Si (silicon), substitutional O, neutral, O relaxed off the site, like an interstitial beside a vacancy, 1e20 defects/cm³, 300 K, relaxation-time approximation | HSE06 (partly with r2SCAN force constants) + T-matrix and Boltzmann transport (remark: the same calculation in r2SCAN missed its lab check; from a small supercell, whose images affect the defect strongly) | phonon frequency at 50% cumulative lattice thermal conductivity: 1.3 THz | cutoff phonon mean free path for 50% accumulation of κ_lat: 860 nm
zinc-blende Ge₀.₅Si₀.₅, Bi dopant on a Ge site, ordered model, charge +1, no free-carrier scattering, 1e20 defects/cm³, 300 K, relaxation-time approximation | PBEsol (partly with r2SCAN force constants) + T-matrix and Boltzmann transport (remark: the same calculation in r2SCAN missed its lab check on dopants that give free carriers; the real, disordered material conducts heat much less well) | phonon frequency at 50% cumulative lattice thermal conductivity: 1.4 THz | cutoff phonon mean free path for 50% accumulation of κ_lat: 180 nm
alpha-aluminum oxide, Er dopant on an Al site, neutral, 1e20 defects/cm³, 300 K, relaxation-time approximation | PBEsol (partly with r2SCAN force constants) + T-matrix and Boltzmann transport (remark: the same calculation in r2SCAN missed its lab check; may not be converged in the phonon mesh) | phonon frequency at 50% cumulative lattice thermal conductivity: 5.4 THz | cutoff phonon mean free path for 50% accumulation of κ_lat: 26 nm
GaN (gallium nitride), Pb dopant on a Ga site, charge +1, no free-carrier scattering, 1e20 defects/cm³, 300 K, relaxation-time approximation | HSE06 (partly with r2SCAN force constants) + T-matrix and Boltzmann transport (remark: the same calculation in r2SCAN missed its lab check on dopants that give free carriers; the defect's scattering is probably a little low; from a small supercell, whose images affect the defect strongly) | phonon frequency at 50% cumulative lattice thermal conductivity: 2.3 THz | cutoff phonon mean free path for 50% accumulation of κ_lat: 160 nm
BN (F-43m), Sn on B's site, charge +1, no free-carrier scattering, 1e20 defects/cm³, 300 K, relaxation-time approximation | HSE06 (partly with r2SCAN force constants) + T-matrix and Boltzmann transport (remark: the same calculation in r2SCAN missed its lab check on dopants that give free carriers; the defect's scattering is probably a little low; from a small supercell, whose images affect the defect strongly) | phonon frequency at 50% cumulative lattice thermal conductivity: 12 THz | cutoff phonon mean free path for 50% accumulation of κ_lat: 85 nm
4H-SiC (P63mc), Ag on Si's site, 4H polytype, hexagonal (h) Si site, neutral, 3 unpaired electrons, 1e20 defects/cm³, 300 K, relaxation-time approximation | PBEsol (partly with r2SCAN force constants) + T-matrix and Boltzmann transport (remark: the same calculation in r2SCAN missed its lab check; leaves out scattering by the defect's spin or reorientation; from a small supercell, whose images affect the defect strongly) | phonon frequency at 50% cumulative lattice thermal conductivity: 2.6 THz | cutoff phonon mean free path for 50% accumulation of κ_lat: 350 nm
GaAs (gallium arsenide), Ru dopant on a Ga site, charge +1, no free-carrier scattering, 1e20 defects/cm³, 300 K, relaxation-time approximation | r2SCAN + T-matrix and Boltzmann transport (remark: this method missed its lab check on dopants that give free carriers; the defect's scattering is probably a little low) | phonon frequency at 50% cumulative lattice thermal conductivity: 1.7 THz | cutoff phonon mean free path for 50% accumulation of κ_lat: 210 nm
monoclinic hafnia (P2₁/c, #14), Be dopant on a Hf site, charge -2, Be relaxed off the site, like an interstitial beside a vacancy, no free-carrier scattering, 1e20 defects/cm³, 300 K, relaxation-time approximation | r2SCAN + T-matrix and Boltzmann transport (remark: this method missed its lab check on dopants that give free carriers; the defect's scattering is probably a little low; the host's anharmonic force constants fit less well than usual) | phonon frequency at 50% cumulative lattice thermal conductivity: 2.1 THz | cutoff phonon mean free path for 50% accumulation of κ_lat: 29 nm
cubic BAs (F-43m), Ru on B's site, charge +1, no free-carrier scattering, 1e20 defects/cm³, 300 K, relaxation-time approximation | HSE06 (partly with r2SCAN force constants) + T-matrix and Boltzmann transport (remark: the same calculation in r2SCAN missed its lab check on dopants that give free carriers; from a small supercell, whose images affect the defect strongly) | phonon frequency at 50% cumulative lattice thermal conductivity: 4.4 THz | cutoff phonon mean free path for 50% accumulation of κ_lat: 200 nm
Ge (germanium), substitutional In, charge -1, no free-carrier scattering, 1e20 defects/cm³, 300 K, relaxation-time approximation | HSE06 (partly with r2SCAN force constants) + T-matrix and Boltzmann transport (remark: the same calculation in r2SCAN missed its lab check on dopants that give free carriers) | phonon frequency at 50% cumulative lattice thermal conductivity: 1.1 THz | cutoff phonon mean free path for 50% accumulation of κ_lat: 770 nm
AlN (aluminum nitride), Mn dopant on an Al site, charge +2, 2 unpaired electrons, no free-carrier scattering, 1e20 defects/cm³, 300 K, relaxation-time approximation | PBEsol (partly with r2SCAN force constants) + T-matrix and Boltzmann transport (remark: the same calculation in r2SCAN missed its lab check on dopants that give free carriers; the defect's scattering is probably a little low; leaves out scattering by the defect's spin or reorientation) | phonon frequency at 50% cumulative lattice thermal conductivity: 3.4 THz | cutoff phonon mean free path for 50% accumulation of κ_lat: 490 nm
β-Si3N4 (P63/m), interstitial O, neutral, 1e20 defects/cm³, 300 K, relaxation-time approximation | HSE06 (partly with r2SCAN force constants) + T-matrix and Boltzmann transport (remark: the same calculation in r2SCAN missed its lab check; this method makes the pure crystal's conductivity far too high) | phonon frequency at 50% cumulative lattice thermal conductivity: 3.8 THz | cutoff phonon mean free path for 50% accumulation of κ_lat: 390 nm